Simulation summary

| formula | system | theory | remark | quadrupole coupling C_Q of ¹¹⁵In [MHz] | field-gradient asymmetry η |
|---|---|---|---|---|---|
| amorphous oxide of In and Zn in the atomic ratio 2:1 | In atom (neighbours O at 2.10, 2.12, 2.17 and 2.32 Å; H at 1.77 Å; nearest metal In at 2.98 Å; 1.77 Å from the defect) at an O vacancy with one H 2.8 Å away (charge -1; as H on metal; the missing O was bonded to 3 In; the metals nearest to the vacant site are In at 1.4 Å, Zn at 2.0 Å, Zn at 2.4 Å, In at 2.5 Å and Zn at 3.2 Å) | HSE06 on r2SCAN geometries | such values missed their lab check, which had only other elements; a learned potential made the glass; the structure isn't a minimum in HSE06; it may ionize in a larger cell; metals trap two of the electrons, and in HSE06 such forms are almost never as stable as charge +1 | -362 | 0.04 |